K2MgZrSe4 (P2/m) was studied in r2SCAN meta-GGA, where its reciprocal of the direction-averaged inverse hole effective mass equals 0.507 mₑ, its polycrystalline shear modulus in the Voigt-Reuss-Hill approximation equals 25.61 GPa, its aggregate Young's modulus Y (VRH) equals 64.01 GPa, its ν_VRH equals 0.250, its longitudinal acoustic velocity (polycrystalline average) equals 4.366 km/s and its speed of sound (shear waves, polycrystal) equals 2.522 km/s.
Within rev-vdW-DF2, Pb6Se2SBr6 (C2/m) is found to have a reciprocal of the direction-averaged inverse hole effective mass of 0.528 mₑ.
Within rMS-RPBEl, In3SbS6 (P2_1/m) is found to have a reciprocal of the direction-averaged inverse hole effective mass of 2.822 mₑ.
Within rVV10, a nanosheet of ZrBrCl (R3m) (2-layer-thick film) is found to have a reciprocal of the direction-averaged inverse hole effective mass of 0.467 mₑ.
PbSrHfS4 (Cmmm) was studied in r2SCAN meta-GGA (remark: doubtful), where its reciprocal of the direction-averaged inverse hole effective mass equals 1.012 mₑ.
NaHgSe (C2/m) was studied in DFT (PBEsol) (remark: doubtful: it relaxed to a cell whose proportions differ from the given one's by over 8%), where its reciprocal of the direction-averaged inverse hole effective mass equals 0.481 mₑ, its polycrystalline shear modulus in the Voigt-Reuss-Hill approximation equals 4.82 GPa, its aggregate Young's modulus Y (VRH) equals 13.01 GPa, its ν_VRH equals 0.349 and its longitudinal acoustic velocity (polycrystalline average) equals 1.849 km/s.
BaSrAl4S4Se4 (C222) was studied in r2SCAN meta-GGA, where its reciprocal of the direction-averaged inverse hole effective mass equals 0.846 mₑ, its polycrystalline shear modulus in the Voigt-Reuss-Hill approximation equals 20.94 GPa, its aggregate Young's modulus Y (VRH) equals 52.44 GPa, its ΔE_mix vs. Cccm BaAl2S2Se2 and Cccm SrAl2S2Se2 equals 2.425 meV/atom, its ν_VRH equals 0.252 and its longitudinal acoustic velocity (polycrystalline average) equals 4.265 km/s.
NbSe2Br2 (C2/m) was studied in r2SCAN+D3(BJ), where its reciprocal of the direction-averaged inverse hole effective mass equals 1.670 mₑ.
Li3AsSSe3 (Cm) was studied in HSE06 hybrid DFT, where its reciprocal of the direction-averaged inverse hole effective mass equals 1.123 mₑ.
Within DFT-LDA, AgBS2 (C2/c) is found to have a reciprocal of the direction-averaged inverse hole effective mass of 0.726 mₑ.
Zn3CdO8 (R-3) was studied in DFT (PBEsol), where its reciprocal of the direction-averaged inverse hole effective mass equals 1.129 mₑ, its polycrystalline shear modulus in the Voigt-Reuss-Hill approximation equals 57.17 GPa, its aggregate Young's modulus Y (VRH) equals 151.9 GPa, its highest phonon frequency at q = 0 for the cell used in the calculation equals 859.2 cm-1, its ΔE_mix vs. Pa-3 ZnO2 and Pa-3 CdO2 equals 20.29 meV/atom and its ν_VRH equals 0.329.
Within DFT (PBEsol), Ba5SrSO5 (Cm) (remark: doubtful) is found to have a reciprocal of the direction-averaged inverse hole effective mass of 1.290 mₑ.